{"formula": "monoclinic GaAl₂InPAs₃", "sg": "Pm", "xc": "r2SCAN", "formation energy referenced to the Pmm2 phases of GaAl₃PAs₃ and GaIn₃PAs₃ [meV atom⁻¹]": 6.429}